| formula | case | method | remark | result |
|---|---|---|---|---|
| bare monoclinic HfO$_2$(001) substrate | ordered monolayer of the phosphonic acid C6H2F5O3P (R-PO(OH)2 → RPO3H* + H*, R = pentafluorophenyl, H* on a surface anion) | rev-vdW-DF2 | this kind of calculation missed its lab check; at one density or more, protons moved, so the layer isn't quite the equation's product; at one density or more, includes a rearrangement of the surface; at one density or more, the reference surface relaxed to a lower form | packing density with the lowest energy per molecule (out of 1.9, 2.53 and 3.79) 1.90 molecules/nm² |
| unfunctionalized NiAl(110) | ordered monolayer of the amine C6H7N (R-NH2 → RNH2*, R = phenyl) | BEEF-vdW on rev-vdW-DF2 geometries | this kind of calculation missed its lab check | packing density with the lowest energy per molecule (out of 3.46 and 4.33) 3.46 molecules/nm² |
| bare β-Mo2N(001) | ordered monolayer of the thiol C8H18S (R-SH → RS* + ½ H2, R = octyl) | rev-vdW-DF2 | this kind of calculation missed its lab check; r2SCAN+rVV10's magnetism here may be an artefact | packing density with the lowest energy per molecule (out of 3.69 and 5.54) 3.69 molecules/nm² |
| adsorbate-free rutile-type GeO$_2$(110) | ordered monolayer of the phosphonic acid C6H7O3P (R-PO(OH)2 → RPO3H* + H*, R = phenyl, H* on a surface anion) | rev-vdW-DF2 | this kind of calculation missed its lab check; sensitive to the slab's thickness; at one density or more, not every molecule is bonded to the surface; at one density or more, protons moved, so the layer isn't quite the equation's product; at one density or more, a proton has passed between the heads, so the equation gives their average form | packing density with the lowest energy per molecule (out of 2.8, 3.74 and 4.2) 2.80 molecules/nm² |
| bare monoclinic ZrO2(001) | ordered monolayer of the sulfonic acid C12H26O3S (R-SO3H → RSO3* + H*, R = dodecyl, H* on a surface anion) | optB88-vdW on rev-vdW-DF2 geometries | this kind of calculation missed its lab check; at one density or more, includes a rearrangement of the surface | packing density with the lowest energy per molecule (out of 2.48 and 3.73) 3.73 molecules/nm² |
| unfunctionalized TiN(100) | ordered monolayer of the sulfonic acid C18H38O3S (R-SO3H → RSO3* + ½ H2, R = octadecyl) | r2SCAN+rVV10 on rev-vdW-DF2 geometries | this kind of calculation missed its lab check | packing density with the lowest energy per molecule (out of 3.2, 3.74 and 4.48) 4.48 molecules/nm² |
| bare Mo(110) substrate | ordered monolayer of the phosphonic acid C11H26NO3P (R-PO(OH)2 → RPO3H* + ½ H2, R = 11-aminoundecyl) | r2SCAN+rVV10 on rev-vdW-DF2 geometries | this kind of calculation missed its lab check | packing density with the lowest energy per molecule (out of 3.58, 4.09 and 4.77) 4.77 molecules/nm² |
| 4H-SiC(0001), with one OH on each top Si atom | ordered monolayer of the aminosilane C6H17NSi (O-H* + R-SiMe2(NMe2) → O-SiMe2R* + HNMe2, R = ethyl) | BEEF-vdW on rev-vdW-DF2 geometries | this kind of calculation missed its lab check; on the hexagonally stacked one of this polytype's two terraces | packing density with the lowest energy per molecule (out of 2.04, 2.44 and 3.05) 2.04 molecules/nm² |
| bare Cu(110) substrate | ordered monolayer of the thiol C12H26S (R-SH → RS* + ½ H2, R = dodecyl) | BEEF-vdW on rev-vdW-DF2 geometries | this kind of calculation missed its lab check; without the metal adatoms that real thiolates bind | packing density with the lowest energy per molecule (out of 3.72, 4.46 and 5.58) 5.58 molecules/nm² |
| bare wurtzite ZnO(10-10) | ordered monolayer of the carboxylic acid C13H10O2 (R-COOH → RCOO* + H*, R = biphenyl-4-yl, H* on a surface anion) | rev-vdW-DF2 | this kind of calculation missed its lab check | packing density with the lowest energy per molecule (out of 2.39, 2.98 and 3.98) 2.98 molecules/nm² |
| bare Rh(111) substrate | ordered monolayer of the thiol C11H24OS (R-SH → RS* + ½ H2, R = 11-hydroxyundecyl) | BEEF-vdW on rev-vdW-DF2 geometries | this kind of calculation missed its lab check | packing density with the lowest energy per molecule (out of 4.02, 4.6 and 5.36) 4.02 molecules/nm² |
| bare Re(0001) | ordered monolayer of the amine C6H7N (R-NH2 → RNH2*, R = phenyl) | r2SCAN+rVV10 on rev-vdW-DF2 geometries | this kind of calculation missed its lab check; at one density or more, not every molecule is bonded to the surface; at one density or more, a ring has leant over, and binds through its carbons | packing density with the lowest energy per molecule (out of 3.81, 4.36 and 5.08) 3.81 molecules/nm² |
| bare (101)-oriented anatase TiO$_2$ substrate | ordered monolayer of the carboxylic acid C8H8O2 (R-COOH → RCOO* + H*, R = benzyl, H* on a surface anion) | r2SCAN+rVV10 on rev-vdW-DF2 geometries | this kind of calculation missed its lab check | packing density with the lowest energy per molecule (out of 2.58, 3.45 and 5.17) 2.58 molecules/nm² |
| unfunctionalized TiC(100) | ordered monolayer of the phosphonic acid C8H19O3P (R-PO(OH)2 → RPO3H* + ½ H2, R = octyl) | rev-vdW-DF2 | this kind of calculation missed its lab check | packing density with the lowest energy per molecule (out of 3.06, 3.57 and 4.29) 3.57 molecules/nm² |
| bare hexagonal La2O3(0001) | ordered monolayer of the phosphonic acid C10H6F17O3P (R-PO(OH)2 → RPO3H* + H*, R = 1H,1H,2H,2H-perfluorodecyl, H* on a surface anion) | r2SCAN+rVV10 on rev-vdW-DF2 geometries | this kind of calculation missed its lab check; at one density or more, protons moved, so the layer isn't quite the equation's product; at one density or more, includes a rearrangement of the surface | packing density with the lowest energy per molecule (out of 2.49, 2.99 and 3.74) 2.99 molecules/nm² |
| bare tetragonal SrTiO3(001), SrO-ended | ordered monolayer of the alcohol C18H38O (R-OH → RO* + H*, R = octadecyl, H* on a surface anion) | r2SCAN+rVV10 on rev-vdW-DF2 geometries | this kind of calculation missed its lab check | packing density with the lowest energy per molecule (out of 3.3 and 4.95) 3.30 molecules/nm² |
| bare Ru(0001) substrate | ordered monolayer of the sulfonic acid C10H5F17O3S (R-SO3H → RSO3* + ½ H2, R = 1H,1H,2H,2H-perfluorodecyl) | optB88-vdW on rev-vdW-DF2 geometries | this kind of calculation missed its lab check | packing density with the lowest energy per molecule (out of 2.27, 2.65 and 3.17) 3.17 molecules/nm² |
| bare Ag(111) substrate | ordered monolayer of the alkyne C20H38 (R-C≡CH → RCC* + ½ H2, R = octadecyl) | BEEF-vdW on rev-vdW-DF2 geometries | this kind of calculation missed its lab check | packing density with the lowest energy per molecule (out of 3.97, 4.63 and 5.56) 5.56 molecules/nm² |
| adsorbate-free rutile-type SnO$_2$(110) | ordered monolayer of the alcohol C10H5F17O (R-OH → RO* + H*, R = 1H,1H,2H,2H-perfluorodecyl, H* on a surface anion) | r2SCAN+rVV10 on rev-vdW-DF2 geometries | this kind of calculation missed its lab check; sensitive to the slab's thickness | packing density with the lowest energy per molecule (out of 1.86, 2.33 and 3.11) 1.86 molecules/nm² |
| unfunctionalized AlN(10$\bar{1}$0) | ordered monolayer of the sulfonic acid C18H38O3S (R-SO3H → RSO3* + H*, R = octadecyl, H* on a surface anion) | r2SCAN+rVV10 on rev-vdW-DF2 geometries | this kind of calculation missed its lab check | packing density with the lowest energy per molecule (out of 2.59, 3.24 and 4.32) 3.24 molecules/nm² |
| bare Au(111) | ordered monolayer of the alkyne C14H26 (R-C≡CH → RCC* + ½ H2, R = dodecyl) | BEEF-vdW on rev-vdW-DF2 geometries | this kind of calculation missed its lab check; without the herringbone reconstruction | packing density with the lowest energy per molecule (out of 3.92, 4.58 and 5.49) 5.49 molecules/nm² |
| unfunctionalized GaN(10$\bar{1}$0) | ordered monolayer of the carboxylic acid C12H25NO2 (R-COOH → RCOO* + H*, R = 11-aminoundecyl, H* on a surface anion) | BEEF-vdW on rev-vdW-DF2 geometries | this kind of calculation missed its lab check | packing density with the lowest energy per molecule (out of 2.43, 3.04 and 4.06) 3.04 molecules/nm² |
| unfunctionalized ZrN(100) | ordered monolayer of the carboxylic acid C9H18O2 (R-COOH → RCOO* + ½ H2, R = octyl) | BEEF-vdW on rev-vdW-DF2 geometries | this kind of calculation missed its lab check | packing density with the lowest energy per molecule (out of 3.18, 3.82 and 4.77) 3.82 molecules/nm² |
| β-Ga$_2$O$_3$, clean (010) surface | ordered monolayer of C6H6O (R-OH → RO* + H*, R = phenyl, H* on a surface anion) | BEEF-vdW on rev-vdW-DF2 geometries | this kind of calculation missed its lab check; at one density or more, includes a rearrangement of the surface | packing density with the lowest energy per molecule (out of 1.46, 2.91 and 4.37) 1.46 molecules/nm² |
| bare Ta(110) | ordered monolayer of the alcohol C8H18O (R-OH → RO* + ½ H2, R = octyl) | rev-vdW-DF2 | this kind of calculation missed its lab check | packing density with the lowest energy per molecule (out of 3.72, 4.35 and 5.21) 3.72 molecules/nm² |
| bare Pt(111) | ordered monolayer of the alcohol C12H26O (R-OH → RO* + ½ H2, R = dodecyl) | r2SCAN+rVV10 on rev-vdW-DF2 geometries | this kind of calculation missed its lab check | packing density with the lowest energy per molecule (out of 3.75, 4.28 and 5) 3.75 molecules/nm² |
| α-Al$_2$O$_3$(1$\bar{1}$02), hydroxylated with 4.1 singly coordinated (terminal) OH and 4.1 bridging OH per nm² | ordered monolayer of the aminosilane C22H49NSi (O-H* + R-SiMe2(NMe2) → O-SiMe2R* + HNMe2, R = octadecyl) | BEEF-vdW on rev-vdW-DF2 geometries | this kind of calculation missed its lab check | packing density with the lowest energy per molecule (out of 2.05 and 2.74) 2.05 molecules/nm² |
| unfunctionalized RuO$_2$(110) | ordered monolayer of the amine C18H39N (R-NH2 → RNH2*, R = octadecyl) | r2SCAN+rVV10 on rev-vdW-DF2 geometries | this kind of calculation missed its lab check; r2SCAN+rVV10's magnetism here may be an artefact; at one density or more, without spin, though the layer may be magnetic | packing density with the lowest energy per molecule (out of 2.55, 3.4 and 5.1) 2.55 molecules/nm² |
| bare Co(0001) substrate | ordered monolayer of the carboxylic acid C12H24O3 (R-COOH → RCOO* + ½ H2, R = 11-hydroxyundecyl) | r2SCAN+rVV10 on rev-vdW-DF2 geometries | this kind of calculation missed its lab check | packing density with the lowest energy per molecule (out of 3.81, 4.76 and 5.44) 5.44 molecules/nm² |
| hydrogen-terminated silicon (110) surface with a single hydrogen atom on every outermost silicon atom | ordered monolayer of the alkene C14H28 (Si-H* + R-CH=CH2 → Si-CH2CH2R*, R = dodecyl) | r2SCAN+rVV10 on rev-vdW-DF2 geometries | this kind of calculation missed its lab check | packing density with the lowest energy per molecule (out of 3.19 and 4.79) 4.79 molecules/nm² |